| Crystal | Case | Method | Remark | Result |
|---|---|---|---|---|
| amorphous In-Zn oxide (In:Zn = 2:1) | O atom (bonded to 3 In and 1 Zn; 3.61 Å from the defect) at interstitial H (charge -1; as H on metal; nearest metals In at 1.9 Å, In at 1.9 Å, In at 2.5 Å, In at 3.1 Å and In at 3.4 Å) | r2SCAN meta-GGA | such values missed their lab check; a learned potential made the glass; the structure isn't a minimum in HSE06; usually not the lowest form at this charge; includes a lasting rearrangement of the glass | quadrupole coupling C_Q of ¹⁷O -2.78 MHz; field-gradient asymmetry η 0.22 |
| a-InGaZnO (In:Ga:Zn = 1:4:1) | O atom (bonded to 2 Ga and 1 Zn; 3.59 Å from the defect) at interstitial H (charge -1; as a hydroxyl; nearest metals Ga at 2.3 Å, Zn at 2.6 Å, Ga at 2.6 Å, In at 2.8 Å and Zn at 2.9 Å) | LAK on r2SCAN geometries | such values missed their lab check; a learned potential made the glass; metals trap two of the electrons, and in HSE06 such forms are almost never as stable as charge +1; includes a lasting rearrangement of the glass | quadrupole coupling C_Q of ¹⁷O 4.29 MHz |